When YNi2B2C in I4/mmm is calculated with DFT-r2SCAN (remark: metallic, and in good metals electrons carry most of the heat), the electronic thermal conductivity from the Wiedemann–Franz law at room temperature is 22 W/m·K, the B/G ratio is 2.38, the longitudinal acoustic velocity is 7.00 km/s, the transverse speed of sound is 3.63 km/s, the average elastic wave velocity v_m is 4.07 km/s, the Debye temperature (Θ_D) is 549 K and the lower limit of lattice thermal conductivity is 1.6 W/m·K. Experimentally, it has a Debye temperature of 525 K (300 K, from elastic constants, RVS). When MgPdCuGe in F-43m is calculated with DFT-r2SCAN, the ratio of absorption cross-section to particle volume for a small sphere suspended in water at wavelengths of 400 to 700 nm is 14 μm²/μm³ and the ratio of absorption cross-section to particle volume for a small sphere suspended in water at wavelengths of 700 to 1350 nm is 11 μm²/μm³. When Sc2Zr2O7 in C2/m is calculated with DFT-r2SCAN, the VB1–VB2 splitting is 0.04 eV. When CaRu2Si2 in Fddd is calculated with DFT-r2SCAN, the CIELAB lightness is 70, the colour parameter a* is 0.00, the b* (CIELAB color) is -2 and the CIELAB chroma C* is 2. We ran r2SCAN + spin-orbit coupling on Pd14CuGa in Amm2 and found that its magnetocrystalline anisotropy coefficient is 0.22 MJ/m³, its MAE is 0.027 meV per magnetic atom and its spin magnetization μ₀M is 0.17 T. We ran DFT-r2SCAN on Sr2Pt4AuGe3 in P-4m2 and found that its R at λ = 450 nm is 50 %, its R at λ = 550 nm is 51 %, its R at λ = 633 nm is 57 % and its R at λ = 650 nm is 59 %. When Sc2CuAuC in P4/mmm is calculated with DFT-r2SCAN, the Sc 3d partial density of states at the Fermi level per eV per Sc atom is 0.70, the Cu 3d partial density of states at the Fermi level per eV per Cu atom is 0.20, the Au 5d partial density of states at the Fermi level per eV per Au atom is 0.045 and the C 2p partial density of states at the Fermi level per eV per C atom is 0.26. When Li4Dy3TmTe8 in R-3m is calculated with r2SCAN+rVV10 shifted to the HSE06 gap, the refractive index n (λ → ∞) is 2.77, the electronic contribution to the dielectric constant is 7.69, the refractive index at 589 nm is 3.16, the optical birefringence (λ → ∞) is 0.137, the birefringence (λ = 589 nm) is 0.271 and the photon energy hν at the 1 per micron onset of direct absorption is 2.81 eV. We ran DFT-r2SCAN on BaCaPtSi3 in Fmmm and found that its Ba 5d partial density of states at the Fermi level per eV per Ba atom is 0.45, its Ca 3d partial density of states at the Fermi level per eV per Ca atom is 0.33, its Pt 5d partial density of states at the Fermi level per eV per Pt atom is 0.28 and its Si 3p partial density of states at the Fermi level per eV per Si atom is 0.44. When SrY2F8 in C2/m is calculated with r2SCAN shifted to the HSE06 gap, the n at 589 nm along the indicatrix axis 30° from the crystallographic c axis is 1.52, the principal refractive index at 589 nm (18° from a) is 1.54 and the refractive index n along [010] at λ = 589 nm is 1.55. When LaCuTeSe in P21/c is calculated with r2SCAN+rVV10, the energy above the convex hull is 0.0 meV atom⁻¹, the E_coh is 4.81 eV per atom, the density is 6.86 g/cm³ and the ΔE_f with SOC is -1.414 eV per atom. We ran r2SCAN+U on Tl2PbNiF6 in Pmmn and found that its energy above the convex hull is 36 meV atom⁻¹, its density is 7.61 g/cm³ and its ΔE_f with SOC is -2.134 eV per atom. When KSr2Cr2F11 in I4/mmm is calculated with r2SCAN+U, the VB1–VB2 splitting in the spin channel of the VBM is 0.00 eV. We ran DFT-HSE06 on Na2ZrOsO6 in Fm-3m and found that its calculated band gap is 0.00 eV. When NbP in I41md is calculated with DFT-r2SCAN, the imaginary part of the interband dielectric function at 0.5 eV is 38, the imaginary part of the interband dielectric function at 0.75 eV is 31, the imaginary part of the interband dielectric function at 1 eV is 32, the imaginary part of the interband dielectric function at 1.25 eV is 21, the imaginary part of the interband dielectric function at 1.5 eV is 20 and the imaginary part of the interband dielectric function at 2 eV is 22. When Ba3In2O5Cl2 in I4/mmm is calculated with DFT-r2SCAN, the oxygen 2p occupation number per atom is 5.2, the barycentre of the filled part of the O 2p band referenced to the valence band edge E_v is -1.61 eV, the chlorine 3p occupation number per atom is 5.7 and the barycentre of the filled part of the Cl 3p band referenced to the valence band edge E_v is -2.92 eV.